DFT results

- amorphous Al2O3 surface bearing 7.2 OH groups per nm², reaction MoCl5 → MoCl4* + Cl* at a full inhibitor layer of trichloro(propyl)silane (bound by Si(nPr)Cl3 + H* → SiC3H7Cl2* + HCl; 2.7 per nm²), less one molecule per cell,, surface cell area 1.11 nm²: r2SCAN+rVV10 (remark: one patch of a glass that a learned potential made; the slab has a lower form) Bader charge of the reacting Al atom at the transition state 2.59 e, Bader charge of the reacting O atom at the transition state -1.35 e, Bader charge of the reacting Mo atom at the transition state 2.12 e, Bader charge of the reacting Cl atom at the transition state -0.70 e